DFT results

Task: estimate the DFT-PBEsol result for the clean Ti-terminated TiN(111) surface with an adsorbed Ru_6 cluster (lowest heaped or upright form) (remark: the slab's magnetism may be an artefact; the heaped form may be barely stable, or a saddle).
Answer: shortest intracluster Ru–Ru distance 2.25 Å, d_min to surface Ti 2.41 Å, Q_Bader of the cluster -2.73 e, net spin magnetisation of the cluster by Hirshfeld partitioning 1.6 μ_B and E_adh (vs. isolated cluster at its as-adsorbed geometry, positive if bound) 14.63 eV

Q: What does r2SCAN+rVV10 give for Ru3/Pt(111) (lowest heaped or upright form) (remark: the heaped form may be barely stable, or a saddle)?
A: The shortest intracluster Ru–Ru distance is 2.25 Å, the d_min to surface Pt is 2.44 Å, the Q_Bader of the cluster is 0.85 e, the net spin magnetisation of the cluster by Hirshfeld partitioning is 1.3 μ_B and the E_adh (vs. isolated cluster at its as-adsorbed geometry, positive if bound) is 7.98 eV.